Calculated properties

At the r²SCAN level, an O atom (bonded to 1 In and 2 Zn; 3.10 Å from the defect) at interstitial H (charge +1; as a hydroxyl; nearest metals In at 2.6 Å, In at 2.7 Å, Zn at 3.0 Å, Zn at 3.6 Å and Zn at 3.8 Å) in InGaZnO$_{4}$ (amorphous, low density, 4.75 g/cm³) (remark: such values missed their lab check; a learned potential made the glass) shows a ¹⁷O quadrupole coupling C_Q (eQV_zz/h) of 4.68 MHz and a quadrupolar asymmetry of 0.50.